First-principles data

According to LAK on r2SCAN geometries, GaAlAs$_2$:Se (P-4m2, [Se] = 3.4×10²⁰ cm⁻³, 1.56% of As sites) (ordered alloy, periodic array of neutral dopants, at the undoped r2SCAN lattice, no spin-orbit coupling) (remark: not checked against measurements) has an energy of the conduction valley at Γ relative to the band edge (undoped host) of 0.144 eV, a change on doping in the energy of the conduction valley at Γ relative to the band edge of -0.014 eV, an energy of the conduction valley at 0.94 of the way from Γ to M relative to the band edge (undoped host) of 0.248 eV and a change on doping in the energy of the conduction valley at 0.94 of the way from Γ to M relative to the band edge of 0.019 eV. According to DFT (r2SCAN), heavily selenium-doped germanium (Fd-3m, 3.12% of sites substituted, 1.4×10²¹ cm⁻³) (periodic array of neutral dopants, at the undoped r2SCAN lattice, no spin-orbit coupling, conduction band edge taken at L) (remark: not checked against measurements; its carriers are neither clearly free nor bound) has an energy of the conduction valley at Γ relative to the band edge (undoped host) of -0.062 eV and an energy of the conduction valley at 0.81 of the way from Γ to X relative to the band edge (undoped host) of 0.346 eV. At the TASK on r2SCAN geometries level, GaAlAs$_2$ (P-4m2) containing 1.4×10²¹ C atoms/cm³ in place of 12.5% of the Ga atoms (ordered alloy, periodic array of neutral dopants, at the undoped r2SCAN lattice, no spin-orbit coupling) (remark: not checked against measurements; its carriers are neither clearly free nor bound) shows an energy of the conduction valley at Γ relative to the band edge (undoped host) of 0.159 eV and an energy of the conduction valley at 0.94 of the way from Γ to M relative to the band edge (undoped host) of 0.352 eV.